DFT results

* H-passivated Si(100)-2×1 surface with H–Si–Si–H dimers, ordered monolayer of the alkene C8H7F9 (Si-H* + R-CH=CH2 → Si-CH2CH2R*, R = 1H,1H,2H,2H-perfluorohexyl), grafting density 3.38 molecules/nm², 2 per simulation cell: optB88-vdW on rev-vdW-DF2 geometries (remark: not checked against measurements) monolayer formation energy per molecule from the uncoated substrate and the vapor (negative values favorable) -2.16 eV
* one added water molecule (whole or as two hydroxyls) in amorphous In-Zn oxide (In:Zn = 1:1), at a site beside a void where it rests at charge 0 as two hydroxyls, with O bonded to In at 2.12 Å, Zn at 2.16 Å, Zn at 2.29 Å, and O bonded to Zn at 2.04 Å, In at 2.29 Å, In at 2.33 Å: HSE06 (remark: a learned potential made the glass; not checked against measurements, and a related check on crystals missed; one site in one model; includes a lasting rearrangement of the glass) dissociation energy ΔE_diss (intact molecule → two hydroxyls) -0.53 eV
* amorphous 5:1:3 indium-gallium-zinc oxide, Ga atom (neighbours O at 1.84, 1.90, 1.90, 2.03 and 2.06 Å; nearest metal In at 3.00 Å), sample 3, generated by quenching, no defect introduced: r2SCAN ΔSCF (remark: not checked against measurements; a learned potential made the glass) ΔBE(Ga 2p) relative to the Ga mean in the defect-free film 0.21 eV
* gaseous SiMeF2, name: difluoro(methyl)silicon: PBE0-D3(BJ)//ωB97X-D3(BJ) (remark: this method's mean absolute error is over its lab check's limit) adiabatic electron affinity 1.47 eV
* an O vacancy holding two H in amorphous In-Ga-Zn oxide (In:Ga:Zn = 3:1:2), mean over sites: HSE06 (relaxed in HSE06) + transition-state theory with r2SCAN prefactors (remark: a learned potential made the glass; not checked against measurements; in r2SCAN it would probably ionise first at some sites) log10 of the hop rate (s⁻¹) for the lowest-barrier H jump between metal atoms, charge state 0, 100 °C 2.5, log10 of the hop rate (s⁻¹) for the lowest-barrier H jump between metal atoms, charge state 0, 250 °C 5.4, log10 of the hop rate (s⁻¹) for the lowest-barrier H jump between metal atoms, charge state 0, 400 °C 7.0
* reaction RhCp(CO)2* → Rh(cyclo[CCHCHCHCH])(CO)2* + H* on Rh(111) precovered with 10.2 O per nm², slab cell with a surface area of 1.57 nm²: harmonic transition-state theory on RPBE//rev-vdW-DF2 (remark: may be too fast, as any rise to the separated fragments isn't counted) log10(sr) at 300 °C, with sr the reactive sticking coefficient without blocking by the layer -24.4
* amorphous Ga-Zn oxide (Ga:Zn = 1:1), O atom (bonded to 3 Ga at 1.82 to 1.88 Å), defect-free, quenched sample 2: LAK on r2SCAN geometries (remark: such values missed their lab check; a learned potential made the glass) ¹⁷O C_Q 5.67 MHz
* a-InGaO (In:Ga = 1:1), O atom (bonded to 1 In and 2 Ga at 1.81 to 2.23 Å), sample 2, generated by quenching, no defect introduced: r2SCAN (remark: such values missed their lab check; a learned potential made the glass) ¹⁷O C_Q 4.87 MHz, ηQ 0.58